Computed values

Crystal & Space group & System & Method & Surface energy [J/m2] \\
\hline
V8Zn & I4/mmm & (101) surface, ending in 3 V over V2Zn & r2SCAN meta-GGA & 2.42 \\
Ta₂W(001) surface & I4/mmm & Ta-terminated, with W beneath & r2SCAN meta-GGA & 2.86 \\
vanadium(II) sulfide(010) surface & Cmcm & S-terminated, with 2 V beneath & r2SCAN meta-GGA & 1.22 \\
V5Si3 & I4/mcm & (101) surface, ending in V over Si & r2SCAN meta-GGA & 2.45 \\
lithium tetrachlorogallate(010) surface & P2₁/c & terminated by 2 Cl (out of GaCl₃), with GaCl (out of GaCl₃), Cl, Li, Li, Cl, GaCl₃, GaCl₃ and Cl beneath & r2SCAN meta-GGA & 0.05 \\
ScTi₂(110) surface & Cmcm & Ti-terminated, with Sc beneath & r2SCAN meta-GGA & 1.62 \\
Sb₆O₇(SO₄)₂(110) surface & Ccc2 & terminated by half a layer of O, with S (out of OS), O, O (out of OS), O, Sb, half a layer of O and Sb beneath & r2SCAN meta-GGA & 0.28 \\
Cu₄HfTe₄(001) surface & I4̄2m & Cu-terminated, with 2 Te beneath & r²SCAN+rVV10 & 0.60 \\
LiCoF₄(010) surface & P2₁/c & F-terminated, with F and LiCo beneath & r²SCAN+U & 0.60 \\
PbSnTe₂(101̄4) surface & R3̄m & PbSnTe₂-terminated, with PbSnTe₂ beneath & r²SCAN+rVV10 & 0.34 \\
La3InS6 & P21212 & (010) surface, ending in half a plane of In over S & r2SCAN meta-GGA & 0.81 \\
Na3InCl6 & P-31c & (0001) surface, ending in Na over 3 Cl & r²SCAN+rVV10 & 0.21 \\
BaAg₂Sn₂(001) surface & I4/mmm & terminated by half a layer of Ba, with Sn beneath & r2SCAN meta-GGA & 0.84 \\
ordered In₁.₅Ga₀.₅O₃(111) surface & Ia3̄ & terminated by 3 O, with 3 O and 6 O beneath & r2SCAN meta-GGA & 0.96 \\
MnGa₄(110) surface & Im3̄m & terminated by half a layer of Ga, with MnGa₂ beneath & r2SCAN meta-GGA & 1.31 \\
caesium cobaltinitrite(110) surface & Fm3̄ & terminated by O (out of N₂O), with 2 O, 2 N (out of N₂O) and O beneath & r²SCAN+U & 0.22 \\
Ba₂PdO₃(001) surface & Immm & O-terminated, with Ba beneath & r2SCAN meta-GGA & 0.51 \\
ErBi₂O₄Br(102) surface & P4/mmm & O-terminated, with O and Bi beneath & r2SCAN meta-GGA & 0.58 \\
TbPt₄In(110) surface & F4̄3m & terminated by half a layer of Pt, with TbPt₂In beneath & r2SCAN meta-GGA & 1.41 \\
iron trigallide(111) surface & P4₂/mnm & terminated by half a layer of Ga, with Ga beneath & r2SCAN meta-GGA & 1.41 \\
Sr3SnS4 & I4/mmm & (100) surface, ending in Sr3SnS4 over Sr3SnS4 & r²SCAN+rVV10 & 0.49 \\
Y₃MnAlS₇(101̄0) surface & P6₃ & terminated by half a layer of Mn, with S beneath & r2SCAN meta-GGA & 0.68 \\
L21 ScCu₂In(110) surface & - & ScCu₂In-terminated, with ScCu₂In beneath & r2SCAN meta-GGA & 1.45 \\
CsCuUSe₃(010) surface & Cmcm & Cs-terminated, with 2 Se beneath & r²SCAN+rVV10 & 0.49 \\